First-principles data

| crystal | symmetry | system | method | Be Bader charge [e] | atomic magnetic moment of beryllium [Bohr magnetons] | trace of the relaxation volume tensor [Å3] | nearest Be–Ti separation [Å] |
|---|---|---|---|---|---|---|---|
| Ti2CN | #141 | Be atom occupying a C lattice site, alloy with ordered site occupancies | r2SCAN | -0.57 | 0 | 4.1 | 2.22 |